TaWMo$_2$P$_4$ in #8, biaxially strained by -1% in the (100) plane by SevenNet-0 (machine-learned potential) => average volume per atom 14.7 A^3/atom
Ag$_2$NiSn in #129, biaxially strained by +3% in the (110) plane by PBEsol => average volume per atom 16.6 A^3/atom